According to rev-vdW-DF2, the band of the bend of OH bonded to Zr (mixed with the torsion of OH bonded to Si; one mode per cell) at the reacting site after the step Zr-O-H* + HfCl4 → Zr-O-HfCl3* + HCl (earlier: ZrCl4 binds at O-H and loses Cl as HCl, then H2O replaces the grafted group's Cl with OH, releasing HCl (three times)) on α-cristobalite SiO2(101) with 4.9 single silanols per nm² (1.6 nm² cell) (remark: such values missed their lab check in r2SCAN+rVV10; the product may have lower forms) has a harmonic normal-mode frequency of 466 cm⁻¹.